First-principles data

With SevenNet-0 (machine-learned potential), we obtain for ordered Mg1.5Hg0.5Ag in P4/mmm an elastic stiffness coefficient c44 of 20.37 GPa and a Poisson's ratio (Voigt–Reuss–Hill average) of 0.402. With PET-OMat-S (machine-learned potential), we obtain for NdZnIn3 intermetallic in I4mm an elastic stiffness coefficient c44 of 12.15 GPa, a Poisson's ratio (Voigt–Reuss–Hill average) of 0.388, a vL (polycrystal) of 3.096 km/s, a polycrystalline transverse sound velocity of 1.325 km/s and a θD from elastic constants of 152.3 K. Calculations on RbLiTiF6 (rubidium lithium titanium fluoride) in P312 with PET-MAD-S 1.6 (machine-learned potential) yield an elastic stiffness coefficient c44 of 15.26 GPa, a Poisson's ratio (Voigt–Reuss–Hill average) of 0.300, a vL (polycrystal) of 4.019 km/s, a polycrystalline transverse sound velocity of 2.147 km/s and a θD from elastic constants of 284.4 K. With MACE-MPA-0 (machine-learned potential), we obtain for CaLa2SiO6 in R-3 an elastic stiffness coefficient c44 of 42.97 GPa, a Poisson's ratio (Voigt–Reuss–Hill average) of 0.341, a vL (polycrystal) of 5.960 km/s, a polycrystalline transverse sound velocity of 2.929 km/s and a θD from elastic constants of 421.0 K. Calculations on Tl4S5Te in I4/m with SevenNet-l3i5 (machine-learned potential) yield an elastic stiffness coefficient c44 of 10.03 GPa, a Poisson's ratio (Voigt–Reuss–Hill average) of 0.344, a vL (polycrystal) of 2.661 km/s, a polycrystalline transverse sound velocity of 1.299 km/s and a θD from elastic constants of 145.9 K. With MACE-MPA-0 (machine-learned potential), we obtain for CeLi2Zn3 intermetallic in P6/mmm an elastic stiffness coefficient c44 of 31.58 GPa, a Poisson's ratio (Voigt–Reuss–Hill average) of 0.269, a vL (polycrystal) of 4.074 km/s, a polycrystalline transverse sound velocity of 2.290 km/s and a θD from elastic constants of 289.4 K. With PET-OMat-S (machine-learned potential), we obtain for HfCs2ClBr5 in I4mm an elastic stiffness coefficient c44 of 4.28 GPa, a Poisson's ratio (Voigt–Reuss–Hill average) of 0.293, a vL (polycrystal) of 1.707 km/s, a polycrystalline transverse sound velocity of 0.924 km/s and a θD from elastic constants of 90.78 K. With EAM (force field), we obtain for Ni2AgAl4 in R3m (remark: doubtful: it relaxed to a cell whose proportions differ from the given one's by over 8%) an elastic stiffness coefficient c44 of 33.14 GPa, a Poisson's ratio (Voigt–Reuss–Hill average) of 0.337, a vL (polycrystal) of 5.351 km/s, a polycrystalline transverse sound velocity of 2.650 km/s and a θD from elastic constants of 357.1 K.